We ran the study of a defect (r2SCAN, against HSE06's band edges, with one trapped carrier's self-interaction removed) on B on C's site in Si(CN2)2 [Pn-3m] and found that its E_f(defect) at EF = (EV + EC)/2 for the most favorable chemical potentials is 1.74 eV. We ran r2SCAN meta-GGA on the Ni-Pd-Au compound Ni3PdAu2 [C2/m, #12] and found that its E_f is 0.11 eV per atom. When Rb2LiCuMg2Te4 [C222, #21] is calculated with G0W0 with spin-orbit coupling, the calculated bandgap energy is 3.19 eV. We ran r2SCAN meta-GGA on a dilute Sb solute in WSi [P4/nmm] and found that its solution energy of Sb relative to its pure element is 1.95 eV, its Sb solution enthalpy at saturation is 1.95 eV, its lattice volume change per dissolved antimony atom is 8.9 Å^3 and its enthalpy of solution at saturation relative to that from the pure element is 0.00 eV. We ran DFT (PBEsol) on the (001) facet of Ni-Pb-Bi compound NiPbBi2 [Pnma, #62] (no spin) and found that its surface energy γ is 0.25 J m⁻². When Sb on Te's site in ZnBeTe2 [I-42d] is calculated with the study of a defect (r2SCAN, against HSE06's band edges, with one trapped carrier's self-interaction removed), the E_f(defect) at EF = (EV + EC)/2 for the most favorable chemical potentials is 0.17 eV. We ran r2SCAN meta-GGA on the Y-Ni-Pd compound Y7NiPd2 [Cmc2_1, #36] and found that its calculated bandgap energy is 0.00 eV. We ran r2SCAN meta-GGA on KRhSb (potassium rhodium antimonide) [P4/nmm, #129] (remark: the magnetic order is undecided) and found that its net magnetization is 0.06 μB per atom. We ran HSE06 hybrid DFT on Bi3ScS6 (bismuth scandium sulfide) [R-3, #148] and found that its calculated bandgap energy is 2.33 eV. When the (131) facet of MgHf5N6 (magnesium hafnium nitride) [C2/m, #12] is calculated with r2SCAN meta-GGA, the electron work function is 1.94 eV. We ran r2SCAN+rVV10 on BiO [R-3m] and found that its net magnetization is 0.00 μB per atom. When Ca2SnSb(SO4)6 [R3, #146] (no spin) is calculated with r2SCANh, the V/N is 14.9 Å³ per atom.